Calculated properties

Calculations on a (10-11)-oriented surface of MoP [P-6m2] with RPBE yield a N adsorption energy (RPBE) of -0.23 eV.
With RPBE, we obtain for the (121) surface of FePd4 [I4/m] a N adsorption energy (RPBE) of 0.59 eV.
Calculations on a (001)-oriented surface of BHf4N2 [C2/m] with RPBE yield a N adsorption energy (RPBE) of -2.49 eV.
Calculations on B19 IrW with RPBE (remark: −0.96 eV on another face) yield a N adsorption energy (RPBE) of -0.40 eV.
With RPBE, we obtain for a (0001)-oriented surface of AlFe8TaZr2 [R3m] a N adsorption energy (RPBE) of -1.19 eV.
With RPBE, we obtain for the (100) surface of ErCoC2 [Amm2] a N adsorption energy (RPBE) of 0.07 eV.
With RPBE, we obtain for RuSc2Zn3 [R-3m] a N adsorption energy (RPBE) of -1.49 eV.
With RPBE, we obtain for the (001) surface of CaZn2Ga [Pnma] (remark: relaxed again to a volume 9% larger than its try's) a N adsorption energy (RPBE) of -0.11 eV.
With RPBE, we obtain for a (041)-oriented surface of OSc4 [Cmce] a N adsorption energy (RPBE) of -3.28 eV.
With RPBE, we obtain for Li2Ba3In5 [P4/mbm] a N adsorption energy (RPBE) of -0.08 eV.
With RPBE, we obtain for Ge4Sc3 [Cmcm] a N adsorption energy (RPBE) of -0.16 eV.
With RPBE, we obtain for a (010)-oriented surface of La4P3Se [Cmmm] a N adsorption energy (RPBE) of 0.32 eV.
With RPBE, we obtain for the (10-14) surface of PrZnGe [P63/mmc] a N adsorption energy (RPBE) of -0.69 eV.
Calculations on AgAl11Mg17 [Cm] with RPBE yield a N adsorption energy (RPBE) of -0.60 eV.
Calculations on the (11-20) surface of Li2CuAs [P63/mmc] with RPBE yield a N adsorption energy (RPBE) of 1.71 eV.
With RPBE, we obtain for a (112)-oriented surface of GeLaZn3 [I4mm] a N adsorption energy (RPBE) of 0.20 eV.
With RPBE, we obtain for a (110)-oriented surface of AlCuEr2 [P4/mmm] a N adsorption energy (RPBE) of -1.59 eV.
Calculations on a (100)-oriented surface of Eu3OPb [Pm-3m] with RPBE yield a N adsorption energy (RPBE) of -0.55 eV.
With RPBE, we obtain for a (10-12)-oriented surface of CaIn2 [P63/mmc] a N adsorption energy (RPBE) of 0.62 eV.
With RPBE, we obtain for Si3Y [I4/mmm] a N adsorption energy (RPBE) of -0.55 eV.
Calculations on a (100)-oriented surface of InOPr3 [Pm-3m] with RPBE yield a N adsorption energy (RPBE) of -1.47 eV.
Calculations on a (0001)-oriented surface of HfNOTb [R3m] with RPBE yield a N adsorption energy (RPBE) of -1.31 eV.
Calculations on the (112) surface of SrPtIn4 [Cmcm] with RPBE yield a N adsorption energy (RPBE) of 0.96 eV.
Calculations on a (0001)-oriented surface of Al4Co3 [R-3m] with RPBE yield a N adsorption energy (RPBE) of 0.01 eV.
Calculations on a (10-10)-oriented surface of C2GaV3 [P63/mmc] with RPBE yield a N adsorption energy (RPBE) of -0.57 eV.
With RPBE, we obtain for B2Fe [Pnma] a N adsorption energy (RPBE) of -0.19 eV.
With RPBE, we obtain for Nd5Se4Tl [I4/m] a N adsorption energy (RPBE) of -0.31 eV.
Calculations on In6Ir4La [P-6m2] (slab: large) with RPBE (remark: +0.31 eV and +0.21 eV on other faces) yield a N adsorption energy (RPBE) of -0.56 eV.
With RPBE, we obtain for a (010)-oriented surface of Ba3Ga2Zn3 [Cmcm] (remark: relaxed again to a volume 8% larger than its try's) a N adsorption energy (RPBE) of -0.44 eV.
Calculations on a (110)-oriented surface of AlFeSi [I4mm] with RPBE yield a N adsorption energy (RPBE) of 0.15 eV.
Calculations on a (100)-oriented surface of Fe13Ga3 [Pm-3m] with RPBE yield a N adsorption energy (RPBE) of -0.96 eV.
With RPBE, we obtain for a (001)-oriented surface of Ag2Bi2Ca [P4/nmm] a N adsorption energy (RPBE) of 1.71 eV.